Calculated properties

Li2AgF3 (P-3m1) (at 1.5 GPa) was studied in AM05 (remark: doubtful), where its harmonic average of the effective mass of holes over crystal directions equals 2.843 mₑ.